NbMoSe4 (Pmma), 2D form, 4 layers by PBE+D3(BJ) (remark: doubtful: the cell may not be fully relaxed) → electronic density of states near the Fermi level (within about 0.2 eV) 0.620 states/eV per atom
Sn2AsI (R-3m) by DFT (LDA) → electronic density of states near the Fermi level (within about 0.2 eV) 0.128 states/eV per atom
ZrMoS4 (Pmma), sheet, 1 layer by DFT (LDA) → electronic density of states near the Fermi level (within about 0.2 eV) 0.584 states/eV per atom
SrPd2As2 (I4/mmm) by DFT-PBEsol → electronic density of states near the Fermi level (within about 0.2 eV) 0.384 states/eV per atom
nickel monoaluminide(11-20) surface (R-3m), 6.8 Å film by DFT-PBE → electronic density of states near the Fermi level (within about 0.2 eV) 0.694 states/eV per atom
orthorhombic platinum silicide(100) surface (Pnma), 11.1 Å film by DFT-PBE → electronic density of states near the Fermi level (within about 0.2 eV) 0.296 states/eV per atom
Hf2GaSi (Pmn2_1) by DFT-PBEsol → electronic density of states near the Fermi level (within about 0.2 eV) 0.454 states/eV per atom
tin antimonide(100) surface (P4/mmm), 18.6 Å film by PW91 (remark: doubtful) → electronic density of states near the Fermi level (within about 0.2 eV) 0.663 states/eV per atom
PtNiGeSi (Pmn2_1) by DFT (LDA) → electronic density of states near the Fermi level (within about 0.2 eV) 0.288 states/eV per atom
ordered Hf0.5Zr0.5C(11-20) surface (R-3m), 6.6 Å film by DFT-PBE (remark: doubtful) → electronic density of states near the Fermi level (within about 0.2 eV) 0.242 states/eV per atom
FeCo2, (0001)-oriented film, about 12 Å thick ({111} on the underlying cubic axes) by rSCAN → electronic density of states near the Fermi level (within about 0.2 eV) 1.049 states/eV per atom, spin polarisation in the vicinity of the Fermi level -73.34 %, largest atomic spin magnetic moment 2.847 μB
Ta2RuCo(110) surface (P4/mmm), 4.3 Å film by DFT-r2SCAN → electronic density of states near the Fermi level (within about 0.2 eV) 0.741 states/eV per atom